Simulation summary

Crystal & Symmetry & System & Functional & Calculated mismatch between the G0W0 gap and 2.3 eV [eV] \\
\hline
Rb$_{2}$AgAs & Cmcm & start: r²SCAN & derived from G0W0@r²SCAN & 0.14 \\
CsRb$_{2}$OBr & P4/mmm & - & derived from G0W0@r²SCAN & 0.20 \\
ordered Mg$_{0.2}$Cd$_{0.8}$Se & I-4 & start: r²SCAN & derived from G0W0@r²SCAN & 0.01 \\